Calculated properties

We ran DFT-PBE on the orthorhombic Ag3Cl2Br(100) surface (No. 71) (8.0 Å thick film) and found that its surface energy γ is 0.24 J m-2.